a-In–Ga–Zn–O with cation ratio In:Ga:Zn = 2:1:1, O atom (bonded to 4 In; 3.60 Å from the defect) at interstitial H (charge +1; as a hydroxyl; nearest metals Zn at 2.5 Å, In at 2.5 Å, In at 2.6 Å, Ga at 2.7 Å and In at 3.1 Å); LAK on r2SCAN geometries (remark: such values missed their lab check; a learned potential made the glass; the sign means little, as η is near 1); nuclear quadrupole coupling constant C_Q of ¹⁷O: -2.25 MHz
clean (100) surface of TiN, MoCl5 adsorbed on a full inhibitor layer of pyrrole (bound by pyrrole → C4H4N* + ½ H2; 3.9 per nm²), A = 1.78 nm², P = 10 Pa; transition-state theory on rev-vdW-DF2//r2SCAN+rVV10 (remark: not checked against measurements; with estimated vibrations); log10 of the equilibrium fractional coverage by the intact molecule at 400 °C, ignoring reactions: -3.8
ZrCl₄ adsorbed on hydroxylated α-Al₂O₃(0001) with 15.3 × 10¹⁴ bridging OH per cm², undissociated, 0.73 molecules/nm²; HSE06-D3//r2SCAN+rVV10 (remark: not checked against measurements); E_slab+ads − E_slab − E_ads,free: -2.96 eV
bare Au(111) surface, ordered monolayer of the thiol C11H24S (R-SH → RS* + ½ H2, R = undecyl), coverage 3.92 molecules nm⁻², 2 per surface cell; rev-vdW-DF2 (remark: not checked against measurements; without the metal adatoms that real thiolates bind; without the herringbone reconstruction); average reaction energy per adsorbate (uncoated surface and gas as reference, negative = favourable): -1.42 eV; monolayer formation energy per unit area from the uncoated surface and the gas (negative if favourable): -5.6 eV/nm²
am-InGaZnO₄ with a surface OH concentration of 6.9 per nm², O atom (bonded to O, and to Ga of the surface) of intact adsorbed O3, at a coverage of 0.86/nm²; r2SCAN ΔSCF on r2SCAN+rVV10 geometries (remark: not checked against measurements; one small patch, and a learned potential made the glass; the surface is metastable, as it has a lower form; a bond of the surface opens); O 1s core-level shift with respect to O bound to another O in gaseous O₃: -5.18 eV; initial-state term of ΔEB(O 1s) relative to O bonded to O in gaseous O₃: -2.74 eV; final-state effect on the oxygen 1s core-level shift from oxygen bonded to another O atom in an isolated O₃ molecule: -2.44 eV
hexagonal La₂O₃, titanium substituting for lanthanum, most stable geometry for each charge state; DD-r2SCAN (remark: not checked against measurements); charge-state transition level (2+/+) referenced to the VBM: 1.10 eV; pressure coefficient of the (+2/+1) charge transition level with respect to the valence band edge: -15 meV/GPa; pressure coefficient of the (+2/+1) transition level relative to the conduction band, as depth below the CBM: 18 meV/GPa
rutile TiO₂ with 1 Ti replaced by Zn and 2 by Sb in a supercell of 8 formula units, minimum-energy arrangement among those tried, cell and ions relaxed to zero stress, Imm2, a ≤ b along the undistorted rutile axes; r2SCAN+rVV10 (remark: not checked against measurements); lattice parameter a: 4.620 Å; unit-cell dimension b: 4.620 Å; unit-cell edge length c: 3.021 Å; volume per f.u.: 32.23 Å³; maximum deviation from 90° of the angles between lattice vectors: 0.3 deg
loss of one I atom from adsorbed CH₃I to the surface, forming CH₃* and I*, on Si-terminated CoSi₂(111); harmonic transition-state theory on optB88-vdW//rev-vdW-DF2 (remark: the same calculation in rev-vdW-DF2 missed its lab check on barriers); decadic logarithm of the forward rate coefficient in s⁻¹ at 200 °C: 5.9; decadic logarithm of the forward rate coefficient in s⁻¹ at 300 °C: 7.1; decadic logarithm of the forward rate coefficient in s⁻¹ at 400 °C: 8.0; log10(k_rev/s⁻¹) at 300 °C, per site at unit coverages: -5.6; log10 of the reaction probability per gas-surface collision at 300 °C: -4.8
bare RuAl (110) substrate, surface Al atom (bonded to 6 Ru and 4 Al, and to C of the adsorbate; level with the adsorbate-free surface's top heavy atom) beside reacted ZnMe2 (split into CH3Zn (on Ru) and CH3 (on Al and Ru)), at a coverage of 1.00/nm²; r2SCAN+rVV10 (remark: other products may be lower); smallest bonded Al–Ru distance: 2.56 Å; d_max(Al–Ru): 2.62 Å; min. Al-Al bond distance: 2.92 Å; longest Al-Al bond distance: 2.99 Å; Al(surface)-C(adsorbate) bond distance: 2.32 Å
surface step CCHCHCHO* + O* → CCHCHCO* + OH* on the (101̄1) face of ruthenium; optB88-vdW//rev-vdW-DF2 (remark: not checked against measurements); ΔE of reaction with adsorbates at infinite separation: 0.20 eV
zinc-blende SiGe [F-43m], vacancy of Ge, an ordered alloy, charge -3, spin 1/2, about C2v symmetry, nucleus: Si with 4 Ge at 2.41 to 2.46 Å, 4.39 Å from the atom with the most spin, mean of 2 alike; DFT-HSE06 (remark: a lower, rearranged state exists; the state is in doubt; the isotropic part lacks core polarization); isotropic hyperfine interaction with the ²⁹Si nucleus: -40.7 MHz; axial component b of the ²⁹Si hyperfine tensor (A∥ = a + 2b): -5.09 MHz
a-In–Ga–Zn–O with cation ratio In:Ga:Zn = 1:3:6, O atom (bonded to 1 In, 1 Ga and 1 Zn; 2.72 Å from the defect) at interstitial H (charge -1; as H on metal; nearest metals Ga at 1.7 Å, Zn at 1.8 Å, Ga at 2.2 Å, Ga at 2.6 Å and In at 3.5 Å); LAK on r2SCAN geometries (remark: such values missed their lab check; a learned potential made the glass; usually not the lowest form at this charge; the sign means little, as η is near 1); nuclear quadrupole coupling constant C_Q of ¹⁷O: 4.38 MHz
aqueous reaction with reactants HF and InCl₂(NH₂)(H₂O) and products NH₃ and InFCl₂(H₂O), 1 mol dm⁻³ in pure water, undissociated forms, no explicit solvent; PBE0-D3(BJ)/SMD//B3LYP-D4 (remark: checked against only a few measurements; the continuum hydrates HF too weakly); Gibbs free energy of reaction at 25 °C: 12.6 kJ/mol
isolated P⁰–Cd⁰ atom pair, b = 0 trajectory on the lowest electronic state found, as a function of relative translational energy; scalar-relativistic r2SCAN (remark: not checked against measurements); classical turning point at 1 eV: 1.998 Å; classical turning point at 3 eV: 1.817 Å; classical turning point at 10 eV: 1.566 Å; classical turning point at 30 eV: 1.302 Å; classical turning point at 100 eV: 1.020 Å; classical turning point at 300 eV: 0.793 Å
gas-phase formation of MoHF₄ and SiH₃SiH₂F from MoF₅ and Si₂H₆ via ligand exchange; PBE0-D3(BJ)//ωB97X-D3(BJ) (remark: not checked against measurements); ΔH_rxn at 298 K: -22.3 kJ/mol
nitrided SiO2 on Si(001), Si dangling bond (backed by three Si, a model of the Pb1 centre) near the interface, 0.6 Å into the Si from interface 2; HISS (remark: one site in one model; the same calculation in HSE06 failed its lab check); thermodynamic charge-state transition energy (0/-1) from the top of the silicon valence band: 1.24 eV
tBuSH adsorbed on bare Cu(111), undissociated, 1.14 molecules/nm²; vdW-DF2; length of the shortest adsorbate-to-surface S-Cu bond: 2.59 Å
H-covered Ge(110), reaction SnCl2(g) + H* → SnHCl2* (insertion in a surface bond) at a surface Ge atom, 1.36 nm² cell; rev-vdW-DF2//r2SCAN+rVV10 (remark: not checked against measurements); activation energy from the adsorbed state: 1.47 eV; saddle-point energy relative to the separated reactants: 0.87 eV; reverse activation energy: 1.28 eV
wurtzite AlN alloyed with Zn and Hf at 16.7% and 16.7% of the cation sites, respectively, (0001) film, biaxial strain ε = +1%, one quasi-random cation arrangement in an Al₃₂Zn₈Hf₈N₄₈ cell; DFT (LDA) (remark: the same calculation in r2SCAN+rVV10 missed its lab check); electromechanical coupling factor kt²: 19.5 %
baddeleyite-type HfO₂, copper substituting for hafnium, charge -1, spin 1, about C1 symmetry, nucleus: Cu with 6 O at 1.92 to 2.31 Å, part of the defect and with the most spin; DD-PBE0 on HSE06 geometries (remark: not checked against measurements; the ground state is unsure); copper-63 quadrupolar coupling constant: -10.8 MHz
tetragonal (P42/nmc) ZrO2 with Al on 6.25% of the cation sites and compensating vacancies on 1.56% of the O sites, clamped to the polar phase's (111) plane at -1% biaxial strain, in its own lowest orientation, one quasi-random Zr30Al2O63 cell; r2SCAN+rVV10; average Z*_Born(Al): 3.26 e; average Z*_Born(Zr): 5.35 e; average Z*_Born(O): -2.65 e
fourth transition state in the aqueous cleavage of the Si-O bond of Si(OSiH3)2F-OSiH3 (a cluster model of SiO2) by water (helped by H3PO4), 3 further explicit waters, etchant at 1 mol/L, associative path; at this point: Si-O breaks; B3LYP-D4/C-PCM; d(Si–O) for the bond to the leaving group: 2.311 Å; imaginary frequency magnitude: 124 cm^-1
a free-standing (110) film of 5 cation layers cut from rutile (P42/mnm) SnO2, bare; one-shot HSE06 on r2SCAN+rVV10 orbitals and geometries (remark: this method missed its lab check; the k-mesh can miss a band edge); depth of the bulk valence band maximum below the average of the two surface vacuum levels: 9.07 eV
aqueous cleavage of the Si-O bond of SiF3-OGe(OH)3 (a cluster model of SiGe's oxide) by water (helped by H3PO4), extra explicit waters: 3, etchant: 1 M, mechanism: associative; LC-ωPBE-D3(BJ)/SMD//B3LYP-D4 (remark: this method missed its lab check); G(INT3, adduct) − G(separated reactants) at 25 °C: 24.1 kJ/mol; G(TS4) − G(separated reactants) for H transfer at 25 °C: 29.2 kJ/mol; free energy ΔG of the fourth reaction intermediate referenced to infinitely separated reactants (adduct, 25 °C): 17.5 kJ/mol; ΔG for forming the fifth intermediate, an adduct, from the separate reactants at 25 °C: 30.9 kJ/mol; product-complex free energy at 25 °C, referenced to the free reactants: 35.2 kJ/mol
gas-phase reaction BiH2(NiPr2) → BiH2(NHiPr) + propene; ωB97M(2)//PBE0-D3(BJ) (remark: not checked against measurements); enthalpy of reaction at 298 K: 65.1 kJ/mol
amorphous In-Zn-O with In:Zn = 1:2, O atom (bonded to 1 In and 3 Zn; 3.88 Å from the defect) at an O vacancy holding one H (charge -1; as H on metal; the missing O was bonded to 1 In and 2 Zn; nearest metals Zn at 1.8 Å, Zn at 2.0 Å, In at 2.2 Å, In at 3.2 Å and Zn at 3.3 Å); LAK on r2SCAN geometries (remark: such values missed their lab check; a learned potential made the glass; it may ionize in a larger cell; metals trap two of the electrons, and in HSE06 such forms are almost never as stable as charge +1); nuclear quadrupole coupling constant C_Q of ¹⁷O: -1.64 MHz
monoclinic O₂Zr [P2₁/c], hydrogen-oxygen pair (Hᵢ–Oᵢ), charge 0, spin 1/2, about C1 symmetry, nucleus: Zr with 7 O at 2.04 to 2.30 Å, 2.22 Å from the atom with the most spin; DD-PBE0 on HSE06 geometries (remark: this charge is never the stable one; the isotropic part lacks core polarization); ⁹¹Zr dipolar hyperfine term T (A∥ = a_iso + 2T): 0.47 MHz
gas-phase DI channel e⁻ + C₂H₅Cl → 2e⁻ + CH₃CHCl⁺ + H, parent molecule: chloroethane; r2SCAN-D4//ωB97X-D3(BJ); thermodynamic threshold energy at 0 K: 11.77 eV
a-In–Ga–Zn–O with cation ratio In:Ga:Zn = 3:1:2, O atom (neighbours Zn at 1.95 Å (which has 4 O), Zn at 2.00 Å (5 O), In at 2.08 Å (5 O), Zn at 2.39 Å (5 O)), non-defective cell, melt-quench realization 1, spectrum broadened by 1 eV, photon energies calibrated using the experimental ZnO peak; LAK with a full core hole on r2SCAN geometries (remark: such values missed their lab check; a learned potential made the glass); E_onset (O K-edge, σ = 0.25 Mb): 531.24 eV; center of mass of the O K-edge XAS spectrum between 528 and 548 eV: 538.43 eV; O K-edge XAS peak position (1st of 4 peaks): 535.1 eV; E_peak (O K-edge XAS, 2nd of 4 peaks): 537.3 eV; O K-edge absorption peak energy (3rd of 4 peaks): 539.8 eV; position of the 4th of 4 absorption peaks at the O K edge: 541.7 eV
In₂IrLi [Fm3̄m], r²SCAN geometry; r2SCAN + Boltzmann transport with a constant relaxation time (remark: this method missed its lab check on Hall coefficients for a constant mean free path); low-field ordinary Hall constant at 295 K (positive if hole-like): 1.36 ×10⁻¹⁰ m³/C
aqueous cleavage of the Ge-H bond of GeH(GeH3)2-H (a cluster model of germanium) by acid hydrolysis with H3O⁺, 3 additional explicit water molecules, 1 M etchant, direct pathway without adduct formation; B3LYP-D4/C-PCM (remark: this method missed its lab check; ωB97M-V's barriers for Ge and SiGe are far above those from measured etch rates); Gibbs free energy at 25 °C of the upper point relative to the lower point (points taken from the ωB97M-V barrier): 137.4 kJ/mol
second intermediate in the aqueous cleavage of the Si-O bond of Si(CH3)(OH)2-OSi(OH)3 (a cluster model of a low-k organosilicate) by HF2⁻, 3 further explicit waters, etchant at 1 mol/L, associative path; at this point: adduct; ωB97M-V/SMD//B3LYP-D4; Wiberg bond order (WBO) of the silicon–oxygen bond to the leaving group: 0.32; intrinsic atomic orbital partial charge on the central silicon atom: 1.84 e; IAO charge on the leaving O: -0.88 e; Wiberg index of the Si–F bond just formed: 0.51